| Compound | Symmetry | Method | Intensity reflection coefficient at 450 nm [%] | Intensity reflection coefficient at 550 nm [%] | Intensity reflection coefficient at 633 nm [%] | Intensity reflection coefficient at 650 nm [%] |
|---|---|---|---|---|---|---|
| Sr2Zn2Ga | C2/c | r2SCAN | 53 | 61 | 65 | 66 |
| Zn₂Au₃Sr | P6/mmm | r2SCAN | 47 | 84 | 83 | 83 |
| Co₂HfMg | P4/mmm | r2SCAN | 54 | 53 | 55 | 55 |
| Au₅Ni₂La₅ | C2/m | r2SCAN | 54 | 56 | 58 | 59 |